DFT results

1. AlGaO₂Zr₁₂ [R3̄, No. 148]: SevenNet-0 (machine-learned potential) G_VRH 14.10 GPa, VRH Young's modulus 40.56 GPa, elastic tensor component C11 140.9 GPa, elastic tensor component C12 93.81 GPa, elastic tensor component C13 87.82 GPa, elastic tensor component C33 171.2 GPa
2. TaTiW [P3m1, No. 156]: SevenNet-0 (machine-learned potential) G_VRH 28.12 GPa, VRH Young's modulus 80.57 GPa, elastic tensor component C11 231.4 GPa, elastic tensor component C12 184.5 GPa, elastic tensor component C13 172.2 GPa, elastic tensor component C33 279.5 GPa
3. AgAuSeSiSrTe₃ [P1, No. 1]: PET-OMat-S (machine-learned potential) G_VRH 7.76 GPa, VRH Young's modulus 20.52 GPa, maximum zone-centre vibrational frequency of the computational cell 381.8 cm^-1, polycrystalline Poisson's ratio ν (Hill average) 0.322, isotropic aggregate V_P 2.253 km/s, polycrystalline transverse sound velocity 1.154 km/s
4. Mg₄SbSn [P4/mmm, No. 123]: PET-OMat-S (machine-learned potential) G_VRH 2.56 GPa, VRH Young's modulus 7.51 GPa, elastic tensor component C11 41.24 GPa, elastic tensor component C12 37.70 GPa, elastic tensor component C13 34.34 GPa, elastic tensor component C33 41.26 GPa
5. Ag₆Au₈Pt [R3̄, No. 148]: PET-OMAD-S (machine-learned potential) G_VRH 13.24 GPa, VRH Young's modulus 38.54 GPa, elastic tensor component C11 177.5 GPa, elastic tensor component C12 129.9 GPa, elastic tensor component C13 119.7 GPa, elastic tensor component C33 199.9 GPa
6. Be₂Ge₂P₃Sb [C2, No. 5]: SevenNet-l3i5 (machine-learned potential) G_VRH 35.87 GPa, VRH Young's modulus 93.24 GPa, polycrystalline Poisson's ratio ν (Hill average) 0.300, isotropic aggregate V_P 5.566 km/s, polycrystalline transverse sound velocity 2.976 km/s, Debye temperature (elastic) 368.5 K
7. Ag₁₆Bi₃Ca₄Sb [P4̄3m, No. 215]: PET-MAD-S 1.6 (machine-learned potential) G_VRH 18.39 GPa, VRH Young's modulus 50.48 GPa, maximum zone-centre vibrational frequency of the computational cell 203.9 cm^-1, ΔH_mix relative to CaAg₄Bi (F4̄3m) and CaAg₄Sb (F4̄3m) -0.390 meV/atom, polycrystalline Poisson's ratio ν (Hill average) 0.373, isotropic aggregate V_P 3.247 km/s
8. Co₅Cr₂Mo [Cmmm, No. 65]: PET-OMat-S (machine-learned potential) G_VRH 111.7 GPa, VRH Young's modulus 286.4 GPa, maximum zone-centre vibrational frequency of the computational cell 269.0 cm^-1, polycrystalline Poisson's ratio ν (Hill average) 0.281, isotropic aggregate V_P 6.347 km/s, polycrystalline transverse sound velocity 3.500 km/s
9. GeO₄Ra₂ [I4/mmm, No. 139]: PET-MAD-S 1.6 (machine-learned potential) G_VRH 47.71 GPa, VRH Young's modulus 119.7 GPa, elastic tensor component C11 156.5 GPa, elastic tensor component C12 51.96 GPa, elastic tensor component C13 48.16 GPa, elastic tensor component C33 126.4 GPa
10. Cs₂MgSnTe₄ [I4̄2m, No. 121]: PET-MAD-S 1.6+D3(BJ) (machine-learned potential) G_VRH 10.57 GPa, VRH Young's modulus 26.59 GPa, elastic tensor component C11 31.43 GPa, elastic tensor component C12 11.43 GPa, elastic tensor component C13 8.09 GPa, elastic tensor component C33 48.70 GPa
11. Ge3C [R-3m]: MACE-MPA-0 (machine-learned potential) G_VRH 19.97 GPa, VRH Young's modulus 54.36 GPa, elastic tensor component C11 96.26 GPa, elastic tensor component C12 47.64 GPa, elastic tensor component C13 46.57 GPa, elastic tensor component C33 115.5 GPa
12. Ag₂SeSnTe₂ [Cmc2₁, No. 36]: PET-MAD-S 1.6 (machine-learned potential) G_VRH 10.04 GPa, VRH Young's modulus 27.89 GPa, polycrystalline Poisson's ratio ν (Hill average) 0.388, isotropic aggregate V_P 3.070 km/s, polycrystalline transverse sound velocity 1.311 km/s, Debye temperature (elastic) 139.4 K
13. AlAs₄Ga₇P₄ [R3m, No. 160]: GFN1-xTB (tight binding) G_VRH 34.26 GPa, VRH Young's modulus 87.05 GPa, elastic tensor component C11 114.9 GPa, elastic tensor component C12 41.08 GPa, elastic tensor component C13 33.71 GPa, elastic tensor component C33 121.7 GPa
14. Al₄BaCaO₈ [Pm, No. 6]: SevenNet-0+D3(BJ) (machine-learned potential) G_VRH 55.83 GPa, VRH Young's modulus 146.9 GPa, maximum zone-centre vibrational frequency of the computational cell 698.8 cm^-1, polycrystalline Poisson's ratio ν (Hill average) 0.316, isotropic aggregate V_P 6.940 km/s, polycrystalline transverse sound velocity 3.599 km/s
15. AlGa₃Hf₈N₄ [R3̄m, No. 166]: PET-OMat-S (machine-learned potential) G_VRH 76.51 GPa, VRH Young's modulus 195.9 GPa, elastic tensor component C11 267.3 GPa, elastic tensor component C12 80.73 GPa, elastic tensor component C13 95.36 GPa, elastic tensor component C33 258.0 GPa
16. Tl4InI5 [Immm]: PET-OMAD-S (machine-learned potential) G_VRH 5.69 GPa, VRH Young's modulus 15.28 GPa, polycrystalline Poisson's ratio ν (Hill average) 0.342, isotropic aggregate V_P 1.917 km/s, polycrystalline transverse sound velocity 0.939 km/s, Debye temperature (elastic) 91.57 K
17. AgNCO [P21/m]: HSE06+D3 G_VRH 4.55 GPa, VRH Young's modulus 12.20 GPa, polycrystalline Poisson's ratio ν (Hill average) 0.342
18. HNSr [I4mm, No. 107]: PET-MAD-S 1.6+D3(BJ) (machine-learned potential) G_VRH 35.82 GPa, VRH Young's modulus 90.22 GPa, elastic tensor component C11 147.7 GPa, elastic tensor component C12 15.70 GPa, elastic tensor component C13 23.69 GPa, elastic tensor component C33 140.7 GPa
19. Al₃Co₃Li₃Nb₂Ta [Imm2, No. 44]: PET-OMat-S+D3(BJ) (machine-learned potential) G_VRH 101.1 GPa, VRH Young's modulus 249.4 GPa, maximum zone-centre vibrational frequency of the computational cell 518.2 cm^-1, ΔH_mix relative to LiTaCoAl (F4̄3m) and LiNbCoAl (F4̄3m) -0.457 meV/atom, polycrystalline Poisson's ratio ν (Hill average) 0.234, isotropic aggregate V_P 6.436 km/s
20. Ir₂Mo₅VZr₄ [Amm2, No. 38]: PET-OMAD-S (machine-learned potential) G_VRH 60.14 GPa, VRH Young's modulus 163.2 GPa, maximum zone-centre vibrational frequency of the computational cell 315.7 cm^-1, ΔH_mix relative to Zr₂V₃Ir (P63/mmc) and Zr₂Mo₃Ir (P63/mmc) -12.91 meV/atom, polycrystalline Poisson's ratio ν (Hill average) 0.357, isotropic aggregate V_P 5.104 km/s
21. Ba4Mg4Bi2SbAsH4 [Pm]: PBEsol G_VRH 23.06 GPa, VRH Young's modulus 56.31 GPa, maximum zone-centre vibrational frequency of the computational cell 837.3 cm^-1, ΔH_mix relative to Ba₂Mg₂BiSbH₂ (P21/m) and Ba₂Mg₂BiAsH₂ (P21/m) 2.250 meV/atom, polycrystalline Poisson's ratio ν (Hill average) 0.221, isotropic aggregate V_P 3.450 km/s
22. RhPd3Au5 [Imm2]: MACE-MPA-0 (machine-learned potential) G_VRH 40.89 GPa, VRH Young's modulus 112.2 GPa, maximum zone-centre vibrational frequency of the computational cell 155.2 cm^-1, ΔH_mix relative to RhPd₈ (I4/mmm) and RhAu₈ (I4/mmm) -44.32 meV/atom, polycrystalline Poisson's ratio ν (Hill average) 0.372, isotropic aggregate V_P 3.594 km/s
23. ScSeS [P-1]: SevenNet-0 (machine-learned potential) G_VRH 19.12 GPa, VRH Young's modulus 50.07 GPa, polycrystalline Poisson's ratio ν (Hill average) 0.310, isotropic aggregate V_P 4.168 km/s, polycrystalline transverse sound velocity 2.189 km/s, Debye temperature (elastic) 261.5 K
24. AsSc₄Te₃ [I4/mmm, No. 139]: PET-MAD-S 1.6 (machine-learned potential) G_VRH 32.95 GPa, VRH Young's modulus 84.47 GPa, elastic tensor component C11 159.1 GPa, elastic tensor component C12 23.77 GPa, elastic tensor component C13 26.52 GPa, elastic tensor component C33 114.8 GPa